Calculated properties

LAK run on (100)-oriented orthorhombic FeTeS surface (space group Pmn21), slab thickness = 5.4 Å (remark: doubtful) finished: calculated band gap = 0.00 eV